First-principles data

| Compound | Functional | Remark | E_seg relative to the most stable bulk Ru site (negative = bound) [eV] |
|---|---|---|---|
| P grain-boundary diffusion in the (10-11)[1-210] symmetric tilt GB of HCP Ru | RPBE | the same calculation in r2SCAN missed its lab check | -1.06 |